Calculated properties

With r2SCAN+rVV10//rev-vdW-DF2, we obtain for the surface reaction CoH(PF3)2_ads → CoH(PF3)_ads + PF3_ads at the Al/Co-terminated (110) surface of CoAl (remark: this method puts whole depositions too far uphill; a ligand is bound by another atom than usual; the energy of spin polarization is rev-vdW-DF2's; the program warned about an electronic state; the slab's lower magnetic state isn't used) a reaction energy (each species adsorbed separately) of -0.73 eV.